monoclinic CdMg2Se3 (space group C2/m, no. 12) / r2SCAN+rVV10 / density: 5.21 g/cm³ / energy above competing phases: 35 meV/atom / cohesive energy: 3.37 eV/atom
V5C2 (space group P-1), no spin / r2SCAN meta-GGA / density: 5.86 g/cm³ / cohesive energy: 5.93 eV/atom / states at Fermi level: 0.58 per eV per atom
sulvanite Cu3NbS4 (space group P-43m) / r2SCAN meta-GGA / density: 4.14 g/cm³ / energy above competing phases: -59 meV/atom / cohesive energy: 4.46 eV/atom
Hg3TeS2 (space group Cc) / r2SCAN+rVV10 / density: 7.75 g/cm³ / energy above competing phases: 43 meV/atom / cohesive energy: 1.99 eV/atom / states at Fermi level: 0.00 per eV per atom